DFT results

hexagonal CoCrGe (space group P-62m) / PBEsol / density: 8.274 g/cm³ / mean distance to the nearest neighbour: 2.372 Å / lattice constant a: 5.924 Å / lattice constant c: 3.637 Å / mean distance from the Cr site to its 11 nearest neighbours: 2.674 Å
orthorhombic LuScSi2 (space group Amm2) / r2SCAN / density: 6.039 g/cm³ / mean distance to the nearest neighbour: 2.631 Å / lattice constant a: 3.704 Å / lattice constant b: 4.070 Å / lattice constant c: 10.07 Å / mean distance from the Sc site to its 7 nearest neighbours: 2.870 Å
tetragonal CrRu4 (space group I4/m) / r2SCAN / density: 11.45 g/cm³ / mean distance to the nearest neighbour: 2.641 Å / lattice constant a: 5.948 Å / lattice constant c: 3.741 Å / mean distance from the Ru site to its 12 nearest neighbours: 2.656 Å
tetragonal Ba2Cl2CoO2 (space group I4/mmm) / r²SCAN+rVV10 / density: 5.264 g/cm³ / mean distance to the nearest neighbour: 2.485 Å / lattice constant a: 4.167 Å / lattice constant c: 15.86 Å / mean distance from the Ba site to its 4 nearest neighbours: 2.724 Å